DFT results

Formula, Symmetry, Theory, Result
CrBaSO, "P2_1/m, monoclinic", GGA-PBEsol, density 5.282 g/cc; mean NN distance 2.240 Å; cell length a 3.968 Å; length of lattice vector b 5.997 Å; lattice parameter c 6.574 Å; β angle of the conventional unit cell 107.4 °
HfCa4Ba2O8, "I4/mmm, tetragonal", HSE, density 4.841 g/cc; mean NN distance 2.327 Å; cell length a 7.092 Å; lattice parameter c 10.11 Å; Ba–neighbour distance averaged over the 6 closest atoms 2.538 Å; Ca–neighbour distance averaged over the 6 closest atoms 2.534 Å